First-principles data

Hg4S2SeTe (Cm, monoclinic) / Stillinger-Weber (force field) (remark: without LO-TO splitting) / top zone-centre optical mode: 333 cm-1
SrMgPtGe2 (I-4m2, tetragonal) / HSE12 (remark: without LO-TO splitting) / top zone-centre optical mode: 290 cm-1
MgMnCo2 (P4/mmm, tetragonal), biaxial ε∥ = -1.5%, (001) plane / r2SCAN (remark: without LO-TO splitting) / top zone-centre optical mode: 299 cm-1
SrCaMgS3 (C2/c, monoclinic), at the lattice parameters of SrCaMgSe3 / PBEsol (remark: without LO-TO splitting) / top zone-centre optical mode: 251 cm-1
LaMnAsO6 (P312, trigonal) / PET-OMat-S (machine-learned potential) (remark: without LO-TO splitting) / top zone-centre optical mode: 680 cm-1
ScMo2B4 (Immm) / PBEsol (remark: without LO-TO splitting) / top zone-centre optical mode: 742 cm-1
SrAg4P2 (R-3m, rhombohedral) / PET-MAD-S 1.6 (machine-learned potential) (remark: without LO-TO splitting) / top zone-centre optical mode: 239 cm-1
K2ZrRuO6 (Fm-3m) / MACE-MPA-0 (machine-learned potential) (remark: without LO-TO splitting) / top zone-centre optical mode: 775 cm-1
Cr4Mg (I4/m, tetragonal) / r2SCAN (remark: without LO-TO splitting) / top zone-centre optical mode: 391 cm-1
HfPtSSe3 (P3m1, trigonal), biaxial ε∥ = +3%, (0001) plane / r²SCAN+D3(BJ) (remark: without LO-TO splitting) / top zone-centre optical mode: 288 cm-1
Zn6SSe5 (P3m1, trigonal) / r2SCAN (remark: without LO-TO splitting) / top zone-centre optical mode: 320 cm-1
BaMg2Ag4 (I4/mmm, tetragonal) / PET-OMAD-S (machine-learned potential) (remark: without LO-TO splitting) / top zone-centre optical mode: 325 cm-1